{"compound": "hexagonal yttrium gold copper silicide Y2AuCuSi2", "space_group": "P-6m2, #187", "system": "V_{Au}×, 24-atom cell, from the pure elements", "method": "r2SCAN+SOC", "defect formation enthalpy ΔHf [eV]": 2.03}
{"compound": "TiPdNi4", "space_group": "F-43m", "system": "neutral C interstitial, 24-atom cell, from the pure elements", "method": "PBEsol", "defect formation enthalpy ΔHf [eV]": 1.69}
{"compound": "hafnium titanium selenide Hf3TiSe8", "system": "V_{Se}× (site 2 of 4) in a sheet, 36-atom cell, from the pure elements", "method": "WC", "remark": "doubtful: it includes the strain energy of another functional's geometry", "defect formation enthalpy ΔHf [eV]": 2.25}
{"compound": "hexagonal intermetallic MgScGa", "space_group": "P6_3/mmc, #194", "system": "Ga_{Sc}×, 36-atom cell, from the pure elements", "method": "PBEsol", "defect formation enthalpy ΔHf [eV]": 1.65}
{"compound": "triclinic Al3As3InSb", "space_group": "P1, #1", "system": "Sb_{Al}× (next to 2 As and 2 Sb), 32-atom cell, from the pure elements", "method": "r2SCAN+rVV10", "defect formation enthalpy ΔHf [eV]": 2.57}
{"compound": "tetragonal intermetallic Mg2Rh2Zn", "space_group": "P4/mbm, #127", "system": "Mg_{i}×, 40-atom cell, from the pure elements", "method": "SevenNet-l3i5 (machine-learned potential)", "defect formation enthalpy ΔHf [eV]": -0.15}
{"compound": "monoclinic In8P5Sb3", "space_group": "Cm, #8", "system": "V_{In}× (site 2 of 8), 32-atom cell, from the pure elements", "method": "HSE06", "remark": "doubtful: it includes the strain energy of another functional's geometry", "defect formation enthalpy ΔHf [eV]": 2.55}
{"compound": "rhombohedral As3SbTe4Y8", "space_group": "R-3m, #166", "system": "Sb_{As}×, 32-atom cell, from the pure elements", "method": "PBEsol", "defect formation enthalpy ΔHf [eV]": 0.96}
{"compound": "monoclinic Ge5Si3", "space_group": "Pm, #6", "system": "Si_{Ge}× (site 5 of 5), 32-atom cell, Ge-rich", "method": "HSE06", "remark": "doubtful: it includes the strain energy of another functional's geometry", "defect formation enthalpy ΔHf [eV]": -0.10}
{"compound": "cubic intermetallic NbCoNiAl", "space_group": "F-43m, #216", "system": "V_{Ni}×, 32-atom cell, from the pure elements", "method": "TM", "remark": "doubtful: it includes the strain energy of another functional's geometry", "defect formation enthalpy ΔHf [eV]": 0.88}
{"compound": "AuAsS4", "space_group": "P-1", "system": "neutral Au vacancy (site 1 of 2), 36-atom cell, from the pure elements", "method": "r2SCAN+D3(BJ)", "defect formation enthalpy ΔHf [eV]": 1.25}
{"compound": "rhombohedral intermetallic CsNa2Bi", "space_group": "R-3m, #166", "system": "Ar_{i}×, 32-atom cell, from the pure elements", "method": "r2SCAN", "defect formation enthalpy ΔHf [eV]": 0.52}
{"compound": "monoclinic Pb6S4SeTe", "space_group": "Cm, #8", "system": "V_{Pb}× (next to 3 S and 2 Te), 36-atom cell, from the pure elements", "method": "HSE06", "remark": "doubtful: it includes the strain energy of another functional's geometry", "defect formation enthalpy ΔHf [eV]": 2.02}
{"compound": "orthorhombic CNNbZr", "space_group": "Pmm2, #25", "system": "V_{Zr}× (next to 2 C and 4 N), 32-atom cell, from the pure elements", "method": "r2SCAN", "defect formation enthalpy ΔHf [eV]": 4.02}
{"compound": "orthorhombic AlIn3N2P2", "space_group": "Amm2, #38", "system": "V_{P}×, 32-atom cell, from the pure elements", "method": "r2SCAN+D3(BJ)", "defect formation enthalpy ΔHf [eV]": 1.27}
{"compound": "trigonal intermetallic La3Pt2NiIn3", "space_group": "P31m, #157", "system": "Ni_{i}×, 27-atom cell, from the pure elements", "method": "SOGGA", "remark": "doubtful: it includes the strain energy of another functional's geometry", "defect formation enthalpy ΔHf [eV]": 0.88}